| Formula | System | Functional | Remark | Gibbs energy barrier at 25 °C (largest rise from the reactants or any minimum reached first) [kJ/mol] |
|---|---|---|---|---|
| H$_{2}$O$_{2}$-induced oxidation in water of the In–As linkage in an InCl$_{2}$(H$_{2}$O)–AsH$_{2}$ cluster representing InAs | 3 additional H2O treated explicitly, etchant at 1 mol dm⁻³, oxidation in one elementary step as an alternative to the lowest route found | LC-ωPBE-D3(BJ)/SMD//B3LYP-D4 | this method missed its lab check; a closed shell was kept, though an open one is lower; the metal has fewer neighbors than in many solids, so may react far more easily than its film; the metal may hold too few waters; ωB97M-V's barriers on metals are below measured ones | 157.7 |